{"compound": "zinc-blende BP", "space_group": "F-43m", "system": "interstitial H, charge -1", "method": "HSE06", "remark": "from a small supercell, whose images affect the defect strongly", "H–P distance to the 4 nearest P neighbors [angstrom]": 1.91, "H–P stretching force constant for the 4 nearest P neighbors [eV/Å²]": -1.0, "H–B distance to the 6 nearest B neighbors [angstrom]": 2.29, "H–B stretching force constant for the 6 nearest B neighbors [eV/Å²]": 1.6}